DFT results

| Formula | System | Theory | Remark | E^f (q = +1) [eV] | E^f (q = 0) [eV] |
|---|---|---|---|---|---|
| near-interface O vacancy in a-Al₂O₃/β-Ga₂O₃(-201) | 2.6 Å into the amorphous Al2O3 from interface 2, at a site bonded to 3 Al, Fermi level at the VBM of β-Ga2O3, against O2 molecules | r2SCAN meta-GGA | one site in one model; not checked against measurements | 3.99 | 6.64 |